Calculated properties

At the r2SCAN level, monoclinic Ba3Ag4In4 (#12) shows a resistivity times mean free path along worst axis of 41.9 ×10⁻¹⁶ Ω m².